Simulation summary

monoclinic HfO2 (P21/c), F on O's site next to interstitial N, charge +1, spin 1/2, on the O site with 3 Hf at a mean 2.08 Å, about C1 symmetry, nucleus: Hf with 6 O at 2.11 to 2.21 Å, 1 N at 2.20 Å and 1 F at 2.26 Å, 2.2 Å from the atom with the most spin; HSE06 hybrid DFT (remark: this charge is never the stable one; the isotropic part lacks core polarization); isotropic ¹⁷⁷Hf hyperfine coupling a: -12.8 MHz; axial ¹⁷⁷Hf hyperfine coupling b (A∥ = a + 2b): 0.58 MHz